Computed values

1. K2TaBr6 [Fm-3m, cubic]: HSE density of states within about 0.2 eV of the Fermi energy 0.914 states/eV per atom